{"compound": "YbCoIn5", "space_group": "P4/mmm", "method": "r2SCAN meta-GGA", "ΔH_f [eV/atom]": -0.29}
{"compound": "NbW₃Se₅Te₃", "space_group": "P3m1", "method": "SCAN", "remark": "doubtful: it includes the strain energy of another functional's geometry", "ΔH_f [eV/atom]": -0.39}
{"compound": "Co2PtNi", "space_group": "Amm2", "method": "SevenNet-l3i5 (machine-learned potential)", "ΔH_f [eV/atom]": -0.08}
{"compound": "VZnBi intermetallic", "space_group": "I4/mmm", "method": "GGA-PBEsol", "ΔH_f [eV/atom]": 0.09}
{"compound": "barium cobalt vanadium oxide (Ba₃CoV₂O₉)", "space_group": "P3̄m1", "method": "GGA-PBEsol", "ΔH_f [eV/atom]": -2.57}
{"compound": "Li2TaO3", "space_group": "C2/c", "method": "SevenNet-l3i5 (machine-learned potential)", "ΔH_f [eV/atom]": -2.34}
{"compound": "YAu₄Li₂ intermetallic", "space_group": "I4/mmm", "method": "GGA-PBEsol", "ΔH_f [eV/atom]": -0.66}
{"compound": "L12 CoNi3", "space_group": "Pm-3m", "method": "PET-OMat-S (machine-learned potential)", "ΔH_f [eV/atom]": 0.01}